Simulation summary

r2SCAN, harmonic run on ZrPtSn in F-43m finished: lowest optical phonon at Γ (negative if imaginary) by r2SCAN = 165 cm⁻¹, highest phonon at Γ without the LO shift by r2SCAN = 191 cm⁻¹, lowest phonon among the waves that double the cell (negative if imaginary) by r2SCAN = 83 cm⁻¹, most imaginary phonon (negative, or 0 if there is none) by r2SCAN = 0 cm⁻¹, top of the phonon spectrum by r2SCAN = 228 cm⁻¹, mean phonon frequency by r2SCAN = 150 cm⁻¹
r²SCAN run on Cr1 Ni1 Rh1 in No. 40 finished: largest atomic moment = 2.46 μB, magnetisation = 0.00 T, size of the spin polarisation at Fermi level = 0.0 %, lead of parallel spins over the best other order = -205.7 meV per magnetic atom
HSE run on wulfenite (PbMoO4) finished: calculated band gap = 3.61 eV
r²SCAN run on Be14 Hf2 Ni3 in No. 166 finished: net magnetic moment = 0.00 μB/atom
r²SCAN run on Cl6 Mn1 Ni1 in No. 148 finished: largest atomic moment = 3.02 μB, magnetisation = 0.36 T, lead of parallel spins over the best other order = 2 meV per magnetic atom
r²SCAN run on Cu1 La1 Mg1 S3 in No. 63 finished: electronic permittivity by r2SCAN = 7.40
DFT-LDA run on ZrV3S8 in P-3m1 finished: formation energy = -1.08 eV/atom
r²SCAN run on Eu2 Hg1 Ir2 Sn3 in No. 8 finished: net magnetic moment = 1.74 μB/atom
r2SCAN+rVV10 run on Cl2 Si1 Te2 Zr4 in No. 139 (remark: the magnetic order is undecided) finished: net magnetic moment = 0.25 μB/atom
r²SCAN run on Na2MnF4 in P4122 (remark: the magnetic order is undecided) finished: net magnetic moment = 0.71 μB/atom
r2SCAN+rVV10 run on Ti2Be in P4/mmm finished: formation energy = 0.19 eV/atom
r²SCAN run on Ta5Si3C in P63/mcm finished: density = 12.78 g/cm³, energy above competing phases = 1 meV/atom, cohesive energy = 7.46 eV/atom, states at Fermi level = 0.43 per eV per atom
r2SCAN+rVV10 run on Mn5 S3 Se2 in No. 166 finished: volume = 17.9 Å³/atom
r²SCAN run on CsCl-type ZrRu finished: density = 9.22 g/cm³, energy above competing phases = -218 meV/atom, cohesive energy = 6.71 eV/atom, states at Fermi level = 0.23 per eV per atom
GGA-PBE run on rock salt LiF finished: calculated band gap = 8.83 eV; vs observed: band gap 13.7 eV (single crystal, direct)
r2SCAN+rVV10 run on Ba1 O12 Rb4 U3 in No. 166 finished: density = 6.61 g/cm³, energy above competing phases = 22 meV/atom, cohesive energy = 5.92 eV/atom